Formula; Symmetry; System; Theory; Lattice thermal conductivity within one 100 nm grain (a) [W/(m K)]; Lattice thermal conductivity within one 100 nm grain (b) [W/(m K)]; Lattice thermal conductivity within one 100 nm grain (c) [W/(m K)]
Cs6CaS4; P63mc; at 300 K; r²SCAN+rVV10; 0.38; 0.38; 0.36
rhombohedral Sr₇CaPt₂O₁₂; #155; at 300 kelvin; DFT (r2SCAN); 2.7; 2.7; 3.4